Relaxed structures from a DFT study of these cases:
- H2 adsorbed on amorphous Ta2O5 with 4.7 OH per nm², carrying the product of Ru(PhEt)(Et-chd) → RuC8H12* + C8H10* (and then C8H10 leaves to the gas)
- the reaction Ru(Et-chd)* + H2 → RuH(Et-chd·H)* on amorphous Ta2O5 with 4.7 OH per nm², carrying the product of Ru(PhEt)(Et-chd) → RuC8H12* + C8H10* (and then C8H10 leaves to the gas)
- the reaction Ru(Et-chd)* + H2 → Ru(H2)* + Et-chd (with the co-reactant's H-H bond parted) on amorphous Ta2O5 with 4.7 OH per nm², carrying the product of Ru(PhEt)(Et-chd) → RuC8H12* + C8H10* (and then C8H10 leaves to the gas)

They can include metastable forms and reference structures, such as a clean host or a free molecule. Learned potentials proposed many of the starting structures, and made any amorphous part.

A slab (H14O66RuTa24), relaxed in r2SCAN+rVV10 with the first 49 atoms held:
105
Lattice="11.1278 0 0 -0.443 11.4116 0 0 0 30" pbc="T T F"
H 3.724 9.519 6
H 2.882 7.387 6.176
O 2.842 9.295 6.318
O 2.924 6.495 6.567
H 0.595 9.244 6.573
H 1.854 0.684 7.546
O 0.745 9.534 7.479
H 6.773 5.905 7.679
O 9.882 7.999 7.74
O 7.698 6.181 7.752
O 4.599 10.292 7.785
O 2.536 0.328 8.125
O 4.84 5.154 8.054
Ta 2.679 9.712 8.248
Ta 3.183 6.081 8.387
O 7.596 0.341 8.471
O 9.711 10.951 8.577
H 5.228 4.592 8.747
O 1.61 5.16 8.701
O 10.525 2.332 8.774
O 10.202 5.142 8.752
Ta 9.133 6.652 8.841
O 3.209 7.957 8.753
Ta 5.841 0.005 9.033
O 1.934 2.64 8.963
Ta 10.502 9.309 9.037
O 4.866 1.625 9.154
Ta 9.224 1.087 9.33
Ta 0.372 3.85 9.551
O 7.918 2.576 9.663
O 1.227 9.526 9.707
Ta 3.028 1.444 9.814
O 8.508 8.423 9.819
O 3.427 10.754 9.916
O -0.254 7.551 10.129
O 3.652 5.792 10.381
O 8.093 5.994 10.474
O 5.946 4.169 10.618
O 5.814 10.594 10.649
Ta 7.89 4.029 10.814
O 9.86 3.814 10.904
O 9.649 0.663 11.041
O 5.704 8.032 10.97
O 10.435 9.963 11.014
O 1.763 1.004 11.234
O 3.557 2.826 11.165
O 1.224 3.877 11.188
Ta 7.494 7.897 11.373
O 2.809 8.551 11.393
Ta 4.318 4.611 11.557
Ta 0.818 8.415 11.554
Ta 4.375 9.526 11.601
Ta -0.195 11.406 12.201
O 1.256 6.767 12.456
O 7.713 9.406 12.465
O 3.745 11.215 12.506
O -0.054 2.031 12.557
O 7.997 3.496 12.579
Ta 1.932 2.735 12.717
O 10.239 8.093 12.745
O 1.016 9.986 12.704
O 2.903 4.603 12.932
O 5.376 5.494 12.902
Ta 10.028 3.597 12.969
O 9.898 5.438 12.978
O 7.681 6.844 13.027
O 4.863 9.043 13.336
O 3.536 2.308 13.731
O 9.744 11.074 13.685
O 1.615 0.876 13.758
O 0.753 3.953 13.799
Ta 3.456 0.374 14.08
Ta 1.737 5.856 14.083
Ta 9.625 7.016 14.085
O 7.26 0.054 14.168
O 3.154 7.144 14.216
Ta 8.219 10.179 14.157
Ta 6.481 5.928 14.346
O 9.376 3.164 14.751
O 0.112 6.561 14.939
O 8.67 8.503 14.973
O 2.871 10.082 15.037
Ta 4.07 8.608 15.129
O 8.325 5.686 15.189
O 6.301 4.256 15.265
O 4.856 0.809 15.411
H 3.309 4.116 15.413
O 5.593 7.131 15.355
O 2.618 4.765 15.601
Ta 8.049 3.779 15.905
O 5.683 9.731 15.873
Ta 6.583 0.386 15.967
O 8.126 10.877 16.115
O 7.35 2.076 16.379
Ru 3.181 6.589 16.362
H 1.744 6.935 16.811
H 5.818 9.38 16.766
H 8.379 10.322 16.857
O 3.894 8.345 17.158
O 8.644 4.265 17.626
H 3.269 8.858 17.68
O 5.96 11.316 17.846
H 9.146 5.046 17.874
H 3.173 6.12 17.88
H 6.68 0.522 18.527

A slab (H14O66RuTa24), relaxed in r2SCAN+rVV10 with the first 49 atoms held:
105
Lattice="11.1278 0 0 -0.443 11.4116 0 0 0 30" pbc="T T F"
H 3.724 9.519 6
H 2.882 7.387 6.176
O 2.842 9.295 6.318
O 2.924 6.495 6.567
H 0.595 9.244 6.573
H 1.854 0.684 7.546
O 0.745 9.534 7.479
H 6.773 5.905 7.679
O 9.882 7.999 7.74
O 7.698 6.181 7.752
O 4.599 10.292 7.785
O 2.536 0.328 8.125
O 4.84 5.154 8.054
Ta 2.679 9.712 8.248
Ta 3.183 6.081 8.387
O 7.596 0.341 8.471
O 9.711 10.951 8.577
H 5.228 4.592 8.747
O 1.61 5.16 8.701
O 10.525 2.332 8.774
O 10.202 5.142 8.752
Ta 9.133 6.652 8.841
O 3.209 7.957 8.753
Ta 5.841 0.005 9.033
O 1.934 2.64 8.963
Ta 10.502 9.309 9.037
O 4.866 1.625 9.154
Ta 9.224 1.087 9.33
Ta 0.372 3.85 9.551
O 7.918 2.576 9.663
O 1.227 9.526 9.707
Ta 3.028 1.444 9.814
O 8.508 8.423 9.819
O 3.427 10.754 9.916
O -0.254 7.551 10.129
O 3.652 5.792 10.381
O 8.093 5.994 10.474
O 5.946 4.169 10.618
O 5.814 10.594 10.649
Ta 7.89 4.029 10.814
O 9.86 3.814 10.904
O 9.649 0.663 11.041
O 5.704 8.032 10.97
O 10.435 9.963 11.014
O 1.763 1.004 11.234
O 3.557 2.826 11.165
O 1.224 3.877 11.188
Ta 7.494 7.897 11.373
O 2.809 8.551 11.393
Ta 0.816 8.449 11.539
Ta 4.326 4.61 11.554
Ta 4.381 9.508 11.618
Ta 0.239 0.003 12.208
O 1.256 6.777 12.439
O 7.691 9.402 12.478
O 3.758 11.19 12.521
O -0.05 2.028 12.56
O 8 3.508 12.583
Ta 1.949 2.713 12.721
O 10.238 8.093 12.719
O 1.016 9.996 12.706
O 5.375 5.512 12.884
Ta 10.031 3.598 12.971
O 2.923 4.594 12.972
O 9.934 5.433 12.986
O 7.701 6.832 13.01
O 4.815 8.969 13.337
O 3.559 2.271 13.679
O 9.734 11.062 13.678
O 1.614 0.87 13.77
O 0.773 3.933 13.817
Ta 1.726 5.844 14.009
Ta 3.461 0.352 14.089
Ta 9.632 7.036 14.082
O 7.279 0.108 14.163
Ta 8.199 10.19 14.166
Ta 6.5 5.925 14.327
O 3.131 7.055 14.367
O 9.387 3.159 14.753
O 0.119 6.608 14.91
O 8.682 8.516 14.975
O 2.934 10.071 15.055
O 8.341 5.691 15.179
Ta 4.101 8.564 15.199
O 6.323 4.253 15.25
O 5.663 7.155 15.33
O 4.861 0.819 15.411
O 5.764 9.737 15.801
Ta 8.056 3.786 15.903
O 2.19 5.02 15.875
Ta 6.588 0.408 15.962
O 8.146 10.91 16.114
O 7.365 2.087 16.407
H 1.483 4.621 16.389
Ru 2.971 6.794 16.567
H 5.967 9.367 16.673
H 1.677 7.607 16.786
H 8.409 10.361 16.858
O 4.071 8.4 17.234
O 8.684 4.299 17.61
H 3.574 9.034 17.761
O 5.943 11.292 17.827
H 8.905 5.188 17.898
H 2.81 6.55 18.133
H 6.636 0.493 18.524
